With DFT-PBEsol, we obtain for MnNi6Cu (#123) a polycrystalline transverse sound velocity of 3.283 km s⁻¹ and an elastic-constant Debye temperature TD of 495.4 K.
With optB88-vdW, we obtain for Ge3Se2Te (#156) a mean atomic volume of 26 Å^3/atom.
Calculations on Ir2B3 (#194) with MACE-MPA-0 (machine-learned potential) (remark: doubtful: it relaxed to a cell whose proportions differ from the given one's by over 8%) yield a ΔHf of -0.2 eV per atom.
With r2SCAN-L, we obtain for HfAlNbN3 (P3m1) a D(E) averaged from about 0.2 eV below to about 0.2 eV above EF of 0.176 states/eV per atom.
Calculations on Sr2CaSnO (#123) with DFT-HSE06 yield a mean atomic volume of 26 Å^3/atom.
With PET-OMat-S (machine-learned potential), we obtain for Y2IrNi3 (#166) an elastic stiffness c44 of 54.02 GPa, a Hill-averaged Poisson ratio of 0.319, a longitudinal sound speed in the polycrystalline material of 4.662 km s⁻¹, a polycrystalline transverse sound velocity of 2.404 km s⁻¹ and an elastic-constant Debye temperature TD of 318.0 K.
Calculations on Hf2Si (#140) (ε = +3% along [100], all other strain components zero) with DFT-HSE06 yield a calculated band gap Eg of 0.0 eV.
Calculations on HfPt2S2Se4 (#164) (at the lattice parameters of TiPt2S2Se4) with HSE06+D3(BJ) yield a calculated direct gap Eg,dir of 1.138 eV.